DFT results

crystal; symmetry; system; theory; result
rhombohedral Al2LiB4N; R-3m; -; r2SCAN meta-GGA; "shear modulus 113 GPa; Young's modulus 273 GPa"
CaNd2NS2; P-3m1; -; r2SCAN meta-GGA; volume 21.0 Å³/atom
tetragonal Pt4Li3Ge; I4/mmm; spin-orbit: if heavy; the Boltzmann equation for a metal (r2SCAN, scaled by Ziman's formula, with PBEsol's spin-orbit correction); phonon-limited resistivity at 77 K by Ziman's formula in r2SCAN, with any correction for spin-orbit coupling 0.79 μΩ cm
orthorhombic tellurium dioxide; Cmc21; -; the Bethe-Salpeter equation (on r2SCAN's bands); "binding energy of the lowest singlet exciton by the Bethe-Salpeter equation 0.255 eV; height of the first bright exciton above the lowest singlet 0.000 meV; separation of the lowest singlet from the first that isn't dark 0.000 meV; total oscillator strength of the first bright exciton 0.57 per nm³; best-polarised oscillator strength of the first bright exciton 1.7 per nm³"